DFT results

hexagonal Rb3In2P3 (rubidium indium phosphide) in P-62m
functional: r2SCAN+rVV10
formation energy: -0.42 eV/atom

AuInSnTe4 in I-4
functional: HSE
calculated least direct gap: 0.71 eV

orthorhombic InBaAsO in Cmc2_1
functional: r²SCAN
density: 5.49 g/cm³
energy above competing phases: 5 meV/atom
cohesive energy: 4.10 eV/atom

CaLaAlO4 in I4mm
functional: r²SCAN
highest vibration at Γ, without the longitudinal shift: 721 cm⁻¹
frequency of the strongest infrared line: 178 cm⁻¹
share of the strongest infrared line in the strength of all: 28 %
strength of the strongest infrared line: 1677 km/mol per formula unit
strength per volume of all the infrared lines: 70.93 km/mol per Å³

tetragonal ordered Ta0.4Nb0.6 in I4/mmm
functional: r2SCAN, for the best-conducting or the mean polarisation
energy of the lowest plasmon for the best-conducting or the mean polarisation: 13.60 eV

AgAl2AsSe2 in I-4m2, temperature: 300, carriers: holes, doping: 19
functional: strained cells' stresses (r2SCAN+rVV10)
longitudinal modulus, as AMSET was given it: 96 GPa

orthorhombic Cu2GeTe3 (copper germanium telluride) in Imm2
functional: GGA-PBEsol
phonon-limited resistivity at 300 K: 70.0 μΩ cm
measured: Cu2GeTe3 (phase not stated): resistivity = 256.4 μΩ cm (298 K, conductivity, metallic compound)

rhombohedral NaLa2FeO6 (sodium lanthanum iron oxide) in R-3
functional: r2SCAN+U
largest atomic moment: 2.68 μB
magnetisation: 0.00 T
lead of parallel spins over the best other order: -4 meV per magnetic atom

monoclinic K2TiS3 (potassium titanium sulfide) in C2/c
functional: HSE
calculated least direct gap: 2.12 eV

triclinic NaVMoO6 (sodium vanadium molybdenum oxide) in P1
functional: HSE
calculated least direct gap: 3.32 eV

NaLiY2O4 in C2
functional: r²SCAN
electronic permittivity: 3.50
lowest optical vibration at Γ: 88 cm⁻¹
highest vibration at Γ, with the longitudinal shift: 640 cm⁻¹
mean frequency of the polar vibrations: 136 cm⁻¹

monoclinic LiAlC2N4 in C2/m
functional: r²SCAN
calculated band gap: 3.86 eV